First-principles data

* amorphous In-Ga-Zn oxide (In:Ga:Zn = 1:4:1), In atom (with a share of the trapped electrons; neighbours O at 2.13, 2.17, 2.20 and 2.63 Å; nearest metal In at 2.92 Å; 4.36 Å from the defect) at interstitial H (charge -1; as a hydroxyl; nearest metals Ga at 2.4 Å, Zn at 2.6 Å, In at 2.8 Å, In at 2.9 Å and Ga at 3.2 Å): LAK ΔSCF on r2SCAN geometries (remark: not checked against measurements; a learned potential made the glass; metals trap two of the electrons, and in HSE06 such forms are almost never as stable as charge +1; without the cell's charged background, about 0.2 eV higher per unit of positive charge) core-level In 3d binding-energy shift (relative to its element's mean in the defect-free film) -0.68 eV
* SiO2 layer on Si(001) (model no. 2), Si dangling bond (backed by three Si, a centre of the Pb family) near the interface, 1.3 Å into the Si from interface 2, Fermi level at the VBM of Si, against H2 molecules: HISS (remark: one site in one model; not checked against measurements) formation energy from the H-passivated site (charge +1) 1.26 eV, formation energy from the H-passivated site (charge 0) 1.19 eV, formation energy from the H-passivated site (charge -1) 2.26 eV